Computed values

When an In atom (with a share of the trapped electrons; neighbours O at 2.20, 2.25, 2.26, 2.27 and 2.38 Å; nearest metal Zn at 2.72 Å; 2.13 Å from the defect) at an O vacancy with one H 3.5 Å away (charge -1; as H on metal; the missing O was bonded to 1 In and 3 Zn; the metals nearest to the vacant site are Zn at 1.5 Å, Zn at 2.0 Å, Zn at 2.1 Å, In at 2.1 Å and In at 3.5 Å) in amorphous In-Zn-O with In:Zn = 1:3 is calculated with LAK ΔSCF on r²SCAN geometries (remark: not checked against measurements; a learned potential made the glass; it may ionize in a larger cell; metals trap two of the electrons, and in HSE06 such forms are almost never as stable as charge +1; without the cell's charged background, about 0.2 eV higher per unit of positive charge), the In 3d XPS binding energy shift vs. the mean over In atoms in the defect-free film is -0.36 eV.
We ran PBEsol ΔSCF on HSE06 geometries on an In atom (bonded to 3 O at 2.11 to 2.25 Å and 1 Ga at 2.64 Å; 3.3 Å from the defect's centre; 6.2 Å into the amorphous InGaZnO4 from the other interface) at an O vacancy with added 2 H (charge +2; 5.1 Å into the amorphous InGaZnO4 from the interface) in a stack of amorphous InGaZnO4 capped with amorphous HfO2 (remark: atoms' shifts narrowly missed their lab check; one small model of the interface; includes a wider rearrangement of the stack; the passivant doesn't stay bonded at the defect) and found that its XPS binding-energy shift of In 3d from the same atom's defect-free value is 0.39 eV, its contribution of initial-state effects to the indium 3d XPS shift compared with the same atom without the defect is 0.71 eV and its final-state (screening) contribution to the In 3d binding energy shift relative to the same atom in the defect-free structure is -0.32 eV.